| formula | symmetry | case | theory | remark | surface energy γ [J m-2] |
|---|---|---|---|---|---|
| BaAu3Ge(1 0 0) slab | I4mm, no. 107 | film thickness 11.9 Å | DFT (PBEsol) | - | 0.76 |
| HfAuAl(11-20) slab | P-6m2, no. 187 | film thickness 6.6 Å | PET-OMat-S (machine-learned potential) | - | 1.57 |
| CaZr5N6 | C2/m | (010) surface, 14.6 Å film | BEEF-vdW | doubtful: it includes the strain energy of another functional's geometry | 2.96 |
| Nb2MnSi2(1 0 0) slab | P4/mbm, no. 127 | film thickness 12.6 Å | DFT (r2SCAN) | not the ground state | 2.67 |